Computed values

| Formula | Space group | System | Functional | Remark | Result |
|---|---|---|---|---|---|
| aqueous cleavage of the Si-O bond of Si(CH2Cl)(OH)2-OSiH3 (a cluster model of a low-k film or a silane's monolayer) by HF2⁻ | - | 3 further explicit waters, etchant at 1 mol/L, associative path | LC-ωPBE-D3(BJ)/SMD//B3LYP-D4 | this method missed its lab check | Gibbs energy of activation at 25 °C taken as the largest increase from the reactants or any preceding minimum 61.6 kJ/mol; log10 of the reaction rate per bond in 1/s from the Eyring equation at 25 °C with 1 M etchant 2.0 |
| dried amorphous SiO2, with strained, exposed Si and 1.4 free OH per nm² | - | reaction MoO2Cl2 → MoO2Cl2* (in which the surface's O-Si bond parts) at a full inhibitor layer of aniline (bound by aniline → C6H6N* + H*; 1.4 per nm²), less one molecule per cell,, 1.45 nm² cell, gas at 10 Pa | transition-state theory on HSE06-D3(BJ)//r2SCAN+rVV10 | not checked against measurements; an unconfirmed saddle; one patch of a glass that a learned potential made; the slab has a lower form; with estimated vibrations | common logarithm of the rate coefficient for the reverse process (per second) at 400 °C 0.8 |
| Ni | Fm-3m | interstitial O, ferromagnetic, most stable site, O next to 6 Ni, O taken from O2 gas | r2SCAN on rescaled RPBE geometries | the same calculation in RPBE missed its lab check on heats of solution; this functional tends to overestimate metals' moments | solution energy E_sol excluding zero-point energy 0.65 eV; solution energy including RPBE zero-point energy 0.68 eV |
| Pd at the Cu(111)/Ta2N(0001) coincidence interface (trigonal Ta2N, Ta-terminated) | - | one solute atom per 0.72 nm², matched at 13:9 surface cells, rotated by 13.9°, Ta2N strained by -1.2% and -1.2% | PBEsol | the same calculation in r2SCAN missed its lab check; an idealized interface, with no sites tried inside the Ta2N; the conductor would break within itself first | Rice-Wang ΔW_sep per solute, solute retained on the cleaved Cu surface (< 0 embrittling) -0.07 eV |